First-principles data

1. HfZrTa2Nb2 [Cm]: LDA theoretical electronic band gap 0.00 eV